{"compound": "rhombohedral In2Ga4P5As", "space_group": "R3", "system": "N_{P} defect (next to 4 Ga), on 1 of 10 sublattice sites", "method": "PBEsol+D3(BJ)", "remark": "doubtful: it includes the strain energy of another functional's geometry", "substitution energy E_sub [eV]": 0.68}
{"compound": "Ge2Si3", "space_group": "I-4m2", "system": "As substituting for Si (site 2 of 3), 1 in 18", "method": "DFT (r2SCAN)", "substitution energy E_sub [eV]": 0.64}
{"compound": "TiAl3-type Pd3In", "space_group": "I4/mmm", "system": "Ir_{In} defect, on 1 of 8 sublattice sites", "method": "optB86b-vdW", "remark": "doubtful: it includes the strain energy of another functional's geometry", "substitution energy E_sub [eV]": 2.58}
{"compound": "monoclinic AuCuTeSe3", "space_group": "P21/m", "system": "Po_{Te} defect, on 1 of 8 sublattice sites", "method": "DFT (r2SCAN)", "substitution energy E_sub [eV]": 0.25}
{"compound": "cubic RbVN2", "space_group": "Fd-3m", "system": "As_{N} defect, on 1 of 16 sublattice sites", "method": "SOGGA", "remark": "doubtful: the cell's symmetry or starting geometry may have kept it from a lower structure", "substitution energy E_sub [eV]": 2.10}
{"compound": "cubic RhPtGe", "space_group": "F-43m", "system": "Co_{Rh} defect, on 1 of 8 sublattice sites", "method": "DFT (r2SCAN)", "substitution energy E_sub [eV]": 1.23}
{"compound": "cubic Cr23C6", "space_group": "Fm-3m", "system": "Si_{C} defect, on 1 of 6 sublattice sites", "method": "DFT (PBEsol)", "substitution energy E_sub [eV]": 1.89}
{"compound": "orthorhombic Ta5B2Ge", "space_group": "Fmmm", "system": "Zr_{Ta} defect (4-fold site), on 1 of 20 sublattice sites", "method": "PET-MAD-S 1.6 (machine-learned potential)", "substitution energy E_sub [eV]": 0.90}
{"compound": "hexagonal Zr6IrSn2", "space_group": "P-62m", "system": "Sb_{Sn} defect, on 1 of 6 sublattice sites", "method": "DFT (PBEsol)", "substitution energy E_sub [eV]": -0.58}
{"compound": "monoclinic CoNi3Al4", "space_group": "C2/m", "system": "Ga_{Co} defect, on 1 of 4 sublattice sites", "method": "DFT (PBEsol)", "substitution energy E_sub [eV]": 1.57}
{"compound": "monoclinic InGa4P4As", "space_group": "Cm", "system": "Zn_{Ga} defect (site 3 of 4), on 1 of 12 sublattice sites", "method": "DFT (r2SCAN)", "substitution energy E_sub [eV]": 0.94}
{"compound": "tetragonal CaSi3", "space_group": "I4/mmm", "system": "Ti_{Ca} defect (17-fold site), on 1 of 16 sublattice sites", "method": "hybrid DFT (HSE06)", "remark": "doubtful: it includes the strain energy of another functional's geometry", "substitution energy E_sub [eV]": 1.54}
{"compound": "orthorhombic Au4Si", "space_group": "C2221", "system": "Ge_{Si} defect, on 1 of 6 sublattice sites", "method": "hybrid DFT (HSE06)", "substitution energy E_sub [eV]": 0.37}
{"compound": "monoclinic Sb2AsS2", "space_group": "C2/m", "system": "In_{Sb} defect (3-fold site), on 1 of 12 sublattice sites", "method": "r²SCAN+D3(BJ)", "substitution energy E_sub [eV]": 0.15}
{"compound": "rhombohedral PtN2O2", "space_group": "R-3m", "system": "Au_{Pt} defect, on 1 of 7 sublattice sites", "method": "rVV10", "remark": "doubtful: the cell isn't fully relaxed", "substitution energy E_sub [eV]": 2.38}
{"compound": "CoAl2", "space_group": "P4/mmm", "system": "Ge substituting for Al, 1 in 16", "method": "hybrid DFT (HSE06)", "substitution energy E_sub [eV]": 0.66}
{"compound": "tetragonal Hf3TaRu4", "space_group": "P4/mmm", "system": "Mn_{Hf} defect (site 2 of 2), on 1 of 12 sublattice sites", "method": "PET-OMat-S (machine-learned potential)", "substitution energy E_sub [eV]": 1.17}
{"compound": "cubic Cu3AsS4", "space_group": "P-43m", "system": "Zn_{As} defect, on 1 of 8 sublattice sites", "method": "optB88-vdW", "remark": "doubtful: it includes the strain energy of another functional's geometry", "substitution energy E_sub [eV]": -0.94}
{"compound": "orthorhombic Si", "space_group": "P2221", "system": "As_{Si} defect (site 7 of 7), on 1 of 36 sublattice sites", "method": "DFT (r2SCAN)", "substitution energy E_sub [eV]": 0.61}
{"compound": "tetragonal MgMn5O8", "space_group": "I-4m2", "system": "Fe_{Mn} defect (site 1 of 2), on 1 of 10 sublattice sites", "method": "DFT (LDA)", "remark": "not the ground state; doubtful: it includes the strain energy of another functional's geometry", "substitution energy E_sub [eV]": 0.81}
{"compound": "Li2CuO2", "space_group": "C2/m", "system": "S substituting for O, 1 in 12", "method": "hybrid DFT (HSE06)", "remark": "doubtful: it includes the strain energy of another functional's geometry", "substitution energy E_sub [eV]": 2.71}
{"compound": "tetragonal NiTa2O6", "space_group": "P42/mnm", "system": "Sn_{Ni} defect, on 1 of 4 sublattice sites", "method": "BEEF-vdW", "remark": "doubtful: it includes the strain energy of another functional's geometry", "substitution energy E_sub [eV]": 0.13}
{"compound": "trigonal In3AlAsSb3", "space_group": "P3m1", "system": "P_{As} defect, on 1 of 4 sublattice sites", "method": "DFT (r2SCAN)", "substitution energy E_sub [eV]": 0.23}
{"compound": "monoclinic ZnTiSiO5", "space_group": "Cc", "system": "Sb_{Si} defect, on 1 of 4 sublattice sites", "method": "PET-OMat-S (machine-learned potential)", "substitution energy E_sub [eV]": 6.05}
{"compound": "triclinic Pt4S3Se4Te", "space_group": "P1", "system": "N_{S} defect (site 2 of 3), on 1 of 6 sublattice sites", "method": "r²SCAN+D3(BJ)", "substitution energy E_sub [eV]": 3.73}
{"compound": "rhombohedral SnSi3CGe3", "space_group": "R3m", "system": "Ga_{Sn} defect, on 1 of 4 sublattice sites", "method": "r²SCAN+SOC", "remark": "doubtful: it includes the strain energy of another functional's geometry", "substitution energy E_sub [eV]": 0.00}
{"compound": "orthorhombic Cu3BiSe4", "space_group": "Pmn21", "system": "Zn_{Cu} defect (site 1 of 2), on 1 of 12 sublattice sites", "method": "DFT (LDA)", "remark": "doubtful: it includes the strain energy of another functional's geometry", "substitution energy E_sub [eV]": -0.91}
{"compound": "rhombohedral Mn4CrSe8", "space_group": "R-3m", "system": "Co_{Mn} defect (site 1 of 2), on 1 of 8 sublattice sites", "method": "DFT (PBEsol)", "substitution energy E_sub [eV]": 0.77}
{"compound": "hexagonal Ti2AlN", "space_group": "P63/mmc", "system": "Si_{Al} defect, on 1 of 8 sublattice sites", "method": "hybrid DFT (HSE06)", "remark": "doubtful: it includes the strain energy of another functional's geometry", "substitution energy E_sub [eV]": -0.08}
{"compound": "tetragonal Sr3Ni4Cu4", "space_group": "I-42m", "system": "Y_{Sr} defect, on 1 of 9 sublattice sites", "method": "PET-MAD-S 1.6 (machine-learned potential)", "substitution energy E_sub [eV]": -0.52}
{"compound": "tetragonal YCo2Ga2", "space_group": "I4/mmm", "system": "Lu_{Y} defect, on 1 of 5 sublattice sites", "method": "hybrid DFT (HSE06)", "substitution energy E_sub [eV]": 0.20}
{"compound": "1T-TiTe2", "space_group": "P-3m1", "system": "Ir substituting for Ti, 1 in 9", "method": "optB88-vdW", "remark": "doubtful: it includes the strain energy of another functional's geometry", "substitution energy E_sub [eV]": 1.86}